Calculated properties

crystal & case & theory & remark & N$_s$↑ − N$_s$↓ in the atom's PAW sphere [electrons] & p spin population ρ$_p$ inside the atom's PAW sphere [electrons] \\
\hline
amorphous indium-gallium oxide (1:2 In:Ga) & O atom (neighbours Ga at 1.86 Å (which has 3 O), Ga at 1.88 Å (4 O), In at 2.25 Å (6 O); 2.88 Å from the defect) at an O vacancy (charge +1; the missing O was bonded to 1 In and 2 Ga; nearest metals Ga at 1.8 Å, Ga at 1.9 Å, In at 2.0 Å, Ga at 3.0 Å and Ga at 3.3 Å) & LAK on r2SCAN geometries & a learned potential made the glass; this form is never the stable one in HSE06 & 0.007 & 0.051 \\